Calculated properties

When YNa$_{10}$Sb$_{9}$Te$_{20}$ (space group C2/c) is calculated with HSE06, the theoretical band gap with SOC is 1.27 eV.
We ran HSEsol on Mg3Zn8SiTe12 (space group P1) and found that its theoretical band gap with SOC is 1.36 eV, its mass density is 5.08 g/cm^3 and its E$_{hull}$ (compound itself excluded from the hull) is 86 meV atom⁻¹.
We ran HSE06 on CdY$_{4}$AgNa$_{3}$F$_{18}$ (space group P3) and found that its theoretical band gap with SOC is 5.50 eV.
We ran HSE06 on Ga$_{9}$As$_{8}$N (space group P1) and found that its theoretical band gap with SOC is 0.62 eV, its mass density is 5.38 g/cm^3 and its E$_{hull}$ (compound itself excluded from the hull) is 89 meV atom⁻¹.